DFT results

wurtzite zinc oxide, temperature: 300, grain: 20 by Boltzmann equation in r2SCAN -> κ<sub>l</sub>,avg (300 K, phonon BTE, r2SCAN) 48.04 W m-1 K-1, smallest principal value of the lattice thermal conductivity tensor at 300 K from the Boltzmann transport equation with r²SCAN 45.36 W m-1 K-1, κ<sub>ph</sub> anisotropy ratio (max/min, 300 K, r2SCAN-BTE) 1.18, average frequency-normalised phonon linewidth at 300 K (Boltzmann transport, r2SCAN) 0.78 %, r2SCAN BTE coherent share of κ<sub>lat</sub> at 300 K 0.20 %, r²SCAN κ<sub>l</sub>,avg at T = 300 K and grain size d = 20 nm 10.9 W m-1 K-1; vs lab value: thermal conductivity 60 W/(m K) (ceramic, 298 K, 0.5% porosity)
tetragonal Al3 Mg2 Si5 (103) surface in #123 by DFT-r2SCAN -> work function 4.05 eV
triclinic Ag1 Na5 O18 P6 in #1 by r2SCAN+rVV10 -> cell volume per atom 12.6 Å^3/atom
tetragonal C1 Ca4 Nd2 O1 Pb2 (001) surface in #123 by DFT-r2SCAN -> work function 2.11 eV
tetragonal Ge2 Tc5 W2 in #107 by DFT-r2SCAN -> spread of SC gap Δ(k) over the FS, r2SCAN 110 %, clean-limit coherence length (r2SCAN) 113 nm, clean-limit London penetration depth (r2SCAN) 57 nm, twice the first moment of the Eliashberg function α²F(ω) in r2SCAN 227 meV², α²F-weighted log-average phonon energy from r2SCAN 16.3 meV
monoclinic Bi1 Ge1 Mg1 O6 Y1 in #4 by DFT-HSE06 -> calculated band gap E<sub>g</sub> 4.80 eV
triclinic Ga1 Ge2 Sb1 Te6 in #1 by r2SCAN+rVV10 -> magnetization M 0.00 μ_B/atom
orthorhombic S3 Sb1 Sc1 in #62 by r2SCANh -> calculated minimum direct band gap 2.23 eV, calculated E<sub>g</sub> (with SOC) 1.95 eV, ρ 3.94 g/cm^3, energy above the convex hull of competing phases 51 meV atom⁻¹